Computed values

formula, space group, system, experiment, functional, remark, formation energy per atom [eV per atom]
ordered Sn0.25Ge0.625Si0.125, P3m1, -, -, rSCAN, -, 0.08
AZTS, Pmn2_1, -, -, DFT-PBE, doubtful: it includes the strain energy of another functional's geometry, -0.38
zinc aluminum tin nitride (ZnAl2SnN4), Pm, -, -, PET-OMat-S (machine-learned potential), -, -0.66
protoenstatite (magnesium metasilicate), -, -, "formation enthalpy = -3.2011 eV/atom (Pbcn, 298 K)", DFT-PBE, -, -2.83
ordered HfS1.5Se0.5, -, 2D sheet, -, DFT (r2SCAN), -, -1.74
RbMn2AsSe, I-4m2, -, -, SCAN, not the ground state; doubtful: it includes the strain energy of another functional's geometry, -0.44
tin mercury sulfide (SnHgS2), P-4m2, -, -, DFT (r2SCAN), -, -0.12
Y2CrSbO7, Imma, -, -, PBE+U, -, -3.05
intermetallic LuFe3Al2, P-62m, -, -, DFT-PBE, -, -0.28
NiCuAl, I4mm, -, -, PET-OMat-S (machine-learned potential), -, -0.35
WC-type NbN, P-6m2, -, NbN (phase not stated): formation enthalpy = -236.4 kJ/mol (298.15 K), DFT-PBEsol, -, -1.37
GaAl2NAs2, Imm2, -, -, DFT (LDA), doubtful: it includes the strain energy of another functional's geometry, -0.59
BaSrHf2O6, P4/mmm, -, -, DFT-PBE, doubtful: it includes the strain energy of another functional's geometry, -3.43
HfSiO4, Pc, -, "HfSiO4 (hafnon (zircon structure), I41/amd): formation enthalpy = -2050.6 kJ/mol (298 K, drop solution calorimetry)", SevenNet-l3i5 (machine-learned potential), -, -3.01
intermetallic RhCo7, Fmmm, -, -, PET-OMat-S (machine-learned potential), -, 0.03
Cs2Zn3N2Se, P6/mmm, -, -, DFT-PBE, -, -0.15
dicobalt silicide, I4/mmm, -, Co2Si (Pnma): formation enthalpy = -115 kJ/mol (298 K), PET-OMat-S (machine-learned potential), -, -0.32
chromium titanium tantalum nitride (CrTiTaN3), P-3m1, -, -, LAK, doubtful: it includes the strain energy of another functional's geometry, -1.08
intermetallic RuFe, Pm-3m, -, -, PET-OMat-S (machine-learned potential), -, 0.17
intermetallic La2Pd3IrPb4, P4mm, -, -, AM05, doubtful: it includes the strain energy of another functional's geometry, -0.40
HfCoGe2Si2, R3m, -, -, DFT-PBE, -, -0.29
ordered Cd0.25Zn0.75Se, Pm, -, -, DFT-PBEsol, -, -0.62
TaNbSi2C4, P3m1, P3m1 atomic arrangement with 10% mixed pairs, -, PET-OMat-S (machine-learned potential), -, 0.03
cubic perovskite strontium zirconium oxide, -, -, SrZrO3 (Pnma): formation enthalpy = -1767.3 kJ/mol (298 K), DFT-PBE, -, -3.26
ZrTi3Si2Ge2, Pm, -, -, PET-OMat-S (machine-learned potential), -, -0.70
strontium calcium zirconium oxide (SrCaZr2O6), P4/mmm, -, -, DFT-PBE, doubtful: it includes the strain energy of another functional's geometry, -3.26
As4SSe3I4, Pm, -, -, DFT (LDA), doubtful: it includes the strain energy of another functional's geometry, -0.35
ZrSi3C2Ge2, Pm, -, -, SevenNet-l3i5 (machine-learned potential), -, 0.00
L12 VPd3, -, -, -, DFT-PBE, not the ground state, -0.23
ordered NiAs0.5Sb0.5, P-6m2, -, -, SCAN, -, -0.29
ReMoS2Se2, P3m1, -, -, optB88-vdW, -, -0.55
K4Cl3Br, Pmmm, -, -, MACE-MPA-0 (machine-learned potential), -, -1.94